First-principles data

We ran DFT-r2SCAN on LiCoGa₅ in P4/mmm, no. 123 and found that its imaginary part of the interband dielectric function at 3 eV is 25 and its imaginary part of the interband dielectric function at 5 eV is 6.2.